Task: estimate the r2SCAN result for Hf2PtGa [Pmmm].
Answer: lattice parameter a 3.128 angstrom, unit cell dimension b 3.884 angstrom, c-axis lattice parameter 5.882 angstrom, volumetric mass density 14.45 g cm⁻³, mean distance to the closest neighbouring atom 2.892 angstrom and mean bond length at the Ga site for 12-fold coordination 2.946 angstrom

Task: estimate the SevenNet-0 (machine-learned potential) result for tetragonal CdMgCu2Be8 [P-4m2] (SL with (m, n) = (1, 1)).
Answer: Voigt–Reuss–Hill shear modulus 41.89 GPa, Hill Young's modulus EH 112.5 GPa, Poisson's ratio from the Hill-averaged bulk and shear moduli 0.343, polycrystalline P-wave velocity 6.244 km s⁻¹, polycrystalline transverse sound velocity 3.052 km s⁻¹ and Debye characteristic temperature from elastic data 468.6 K